Computed values

1. intermetallic Ni₃Bi₄ in C2/m, #12: DFT-PBE electronic DOS in a window of about ±0.2 eV centered on the Fermi energy 0.494 states/eV per atom